Calculated properties

- surface reaction Si<sub>2</sub>H<sub>6</sub>* → SiH<sub>3</sub>SiH<sub>2</sub>* + H* over NiSi(111) (Ni/Si termination) at an iPr-amd coverage of 1.3 per nm², 1.54 nm² cell, iPr-amd: N,N'-diisopropylacetamidinate: RPBE//rev-vdW-DF2 (remark: the layer rearranges into a higher form than its reference, and a lower one may exist; the barrier may be far too high, as the top wasn't joined to the reactant; no saddle, as the path falls straight to the products) energy of the proposed path's top above the separately adsorbed products 1.42 eV
- hydroxylated (0001) surface of α-quartz SiO<sub>2</sub> with 9.7 geminal Si-OH groups per nm², etch step (*O)SiF3 + ClF3(g) → *OClF2 + SiF4(g) (ClF3 breaking the last Si-O back bond; once the site has reacted with 1 HF), 1.44 nm² cell: HSE06-D3(BJ)//r2SCAN+rVV10 (remark: not checked against measurements; a better way to the gas may need less) desorption energy of the gaseous product 0.33 eV
- bare W(110) surface, ordered monolayer of the carboxylic acid C11H5F17O2 (R-COOH → RCOO* + ½ H2, R = 1H,1H,2H,2H-perfluorodecyl), 3.54 molecules per nm², 1 per cell: BEEF-vdW on rev-vdW-DF2 geometries (remark: this kind of calculation missed its lab check; such changes were mostly too negative; a carboxylate has bent over, and binds through its carbon too) change in work function on coating 0.71 eV
- gas-phase ligand-exchange intermediate (reactants NiCl<sub>2</sub> + SiH<sub>2</sub>Cl<sub>2</sub>, products NiHCl + SiHCl<sub>3</sub>), triplet, with both the old and the new bonds: PW6B95-D3(BJ)//ωB97X-D3(BJ) (ωB97X-V for some structures) (remark: not checked against measurements) enthalpy at 298 K relative to the separated reactants 14.8 kJ/mol
- a-InGaZnO (In:Ga:Zn = 2:1:1), In atom (bonded to 6 O; 3.80 Å from the defect) at an O vacancy with one H 2.3 Å away (charge -1; as H on metal; the missing O was bonded to 1 In and 2 Ga; the metals nearest to the vacant site are Ga at 1.7 Å, In at 1.7 Å, Ga at 2.2 Å, Zn at 3.2 Å and In at 3.2 Å): DFT-r2SCAN (remark: such values missed their lab check, which had only other elements; a learned potential made the glass; it may ionize in a larger cell; metals trap two of the electrons, and in HSE06 such forms are almost never as stable as charge +1) quadrupole coupling C_Q of ¹¹⁵In -104 MHz, field-gradient asymmetry η 0.36
- otherwise clean InP(110) surface, reaction C2H5* + H* → C2H6(g) (recombinative desorption) at two top atoms that face each other across a trough (In-C2H5 and P-H), 1.47 nm² cell: transition-state theory on RPBE//r2SCAN+rVV10 (remark: r2SCAN+rVV10 missed its lab check on barriers) log10 of the rate constant of crossing the barrier in s⁻¹ (400 °C) 4.8, log10 of the rate constant of crossing the barrier in s⁻¹ (550 °C) 6.3, log10 of the rate constant of crossing the barrier in s⁻¹ (700 °C) 7.3
- amorphous In-Ga-Zn oxide (In:Ga:Zn = 2:3:1), O atom (neighbours Ga at 1.80 Å (which has 4 O), In at 2.14 Å (6 O), In at 2.14 Å (6 O)), defect-free, quenched sample 6: HSE06 ΔSCF on r2SCAN geometries (remark: not checked against measurements; a learned potential made the glass) core-level O 1s binding-energy shift (relative to its element's mean in the defect-free film) -0.26 eV
- Al(N(CH3)2)3Cl adsorbed on Al/Cu-terminated η2-CuAl(001) (axes b < c < a): optB88-vdW//rev-vdW-DF2 (remark: the same calculation in rev-vdW-DF2 missed its lab check) formation energy (against Al(s), CH4(g), NH3(g), HCl(g) and H2(g)) -0.66 eV
- an O vacancy near the interface of nitrided SiO2 on the polar faces of 4H-SiC, 0.6 Å into the amorphous SiO2 from interface 2, the C face, (000-1), of 4H-SiC against nitrided SiO2, total charge 0, reaction: Si-C + H2 → Si-H + H-C: r2SCAN+rVV10 (remark: one path at one site in one model; may include a change elsewhere in the stack; not checked against measurements) energy of the transition state relative to the neutral site alone and H2 in the gas 2.30 eV, energy of the final state relative to the neutral site alone and H2 in the gas -0.04 eV
- VN [P-6m2], Sn migration by the vacancy mechanism, on V's site, paired with a vacancy of V: PBEsol on r2SCAN geometries (remark: the same calculation in r2SCAN missed its lab check; a structure wasn't relaxed in its final electronic state) activation energy of diffusion at a fixed vacancy concentration 2.17 eV
- interstitial oxygen in amorphous indium gallium zinc oxide (In:Ga:Zn = 1:2:1), charge -1, with O bonded to Zn at 1.99 Å, In at 2.06 Å, In at 2.22 Å: DFT-r2SCAN (remark: a learned potential made the glass) Bader charge of that O -1.09 e
- H interstitial near the amorphous SiO<sub>2</sub>/monolayer MoS<sub>2</sub> interface, 0.4 Å into the monolayer MoS2 from interface 2, bonded to 1 O at charge +1, bonded to 1 S at charge -1, Fermi level at the VBM of monolayer MoS2, against H2 molecules: HISS (remark: one site in one model; not checked against measurements) formation energy (charge 0) 1.38 eV, formation energy (charge -1) 3.37 eV
- monoclinic HfO<sub>2</sub>(-111), bare, reaction MgCp2 → Mg(C5H5)* + C5H5* (dissociative adsorption), 1.31 nm² cell: r2SCAN+rVV10 length of the new Mg-O bond in the product 1.96 Å, length of the new C-Hf bond in the product 2.71 Å
- the aqueous equilibrium [Ir(H2O)6]³⁺ + C5H7O2⁻ ⇌ [Ir(C5H7O2)(H2O)4]²⁺ + 2 H2O, ligand, in any protonation state: acetylacetonate: PBE0-D3(BJ)/SMD//B3LYP-D4 with 12 explicit outer waters (remark: the same calculation in ωB97M-V/SMD missed its lab check; the method's mean absolute error on like measurements is 3.3 log units) log10 of the binding constant at 25 °C 16.5
- 3C-SiC [F-43m, cubic], defect pair of an Al-for-Si substitution and a B-for-C substitution, 3C polytype, charge -1, spin 1/2, about C3v symmetry, nucleus: Si with 4 C at 1.87 to 1.89 Å, 4.66 Å from the atom with the most spin, mean of 3 alike: PBEsol on HSE06 geometries (remark: the isotropic part lacks core polarization) isotropic ²⁹Si hyperfine coupling a -4.76 MHz, axial ²⁹Si hyperfine coupling b (A∥ = a + 2b) -1.18 MHz
- cubic In<sub>2</sub>O<sub>3</sub>, Bi-for-In substitution, charge +1, spin 1/2, on the In site with 6 O at a mean 2.19 Å, about C2 symmetry, nucleus: In with 6 O at 2.12 to 2.26 Å, 3.42 Å from the atom with the most spin, mean of 2 alike: DD-PBE0 on HSE06 geometries (remark: the isotropic part lacks core polarization) isotropic ¹¹⁵In hyperfine coupling a -12.2 MHz, axial ¹¹⁵In hyperfine coupling b (A∥ = a + 2b) 0.16 MHz